According to HSE06, the Sn$_{\mathrm{Hf}}$–C$_{\mathrm{O}}$ pair in baddeleyite-type HfO$_{2}$ (on the O site with 4 Hf neighbours at a mean 2.20 Å, net spin 1 μB at charge -1 and 0 μB at charge -2) (remark: one charge is never the lowest (negative U); such energies were too low in their lab check) has a vertical optical emission energy, conduction band to defect, charge -1 before capture of 1.71 eV and a vertical electron photoionization energy of the defect in charge state -2 of 3.67 eV. At the DD-r2SCAN level, the V$_{\mathrm{O}}$–Mg$_{\mathrm{Si}}$ pair in quartz (SiO$_{2}$) in P3$_{2}$21, #154 (net spin 1 μB at charge -1 and 0 μB at charge -2, in a metastable form at charge -2) (remark: such values missed their lab check) shows a vertical optical emission energy, conduction band to defect, charge -1 before capture of 1.33 eV, a vertical electron photoionization energy of the defect in charge state -2 of 5.12 eV, a photon energy of vertical emission on hole capture at charge -2, if radiative of 5.46 eV and an E$_{opt}$ (vertical), hole photoionization to the valence band from charge -1 of 9.25 eV.